- Sr2F3Cl (R3m): DFT-PBEsol volume 19.6 Å³/atom
- LiIrIn2 (Fm-3m): vdW-DF bulk modulus 89 GPa